DFT results

We ran r2SCAN on the (100) surface plane of CaLaNd₂Te₄ [P4/mmm, tetragonal] and found that its surface energy is 0.4 J/m².
When the (011) surface plane of ZnHfN₂ [Pna2₁, orthorhombic] is calculated with r2SCAN (remark: may be polar), the surface energy is 1.9 J/m².
When the (111) surface plane of MoTc₂Si [P4/mmm, tetragonal] is calculated with PBEsol, the surface energy is 2.4 J/m².
We ran r2SCAN on the (202̄1) surface plane of CrV₃N₄ [P6̄m2, hexagonal] (NM calculation) and found that its surface energy is 3.0 J/m².
We ran r2SCAN on the (011) surface of LiVO3 [P21/c] and found that its surface energy is 0.4 J/m².
When the (100) surface of CdIn2SnAs4 [I-4] is calculated with r2SCAN+rVV10, the surface energy is 0.8 J/m².
When the (101̄0) surface plane of ScW₄C₅ [P6₃/mmc, hexagonal] is calculated with r2SCAN, the surface energy is 3.1 J/m².
We ran r2SCAN on the (310) surface plane of Dy₃PbC [Pm3̄m, cubic] and found that its surface energy is 1.3 J/m².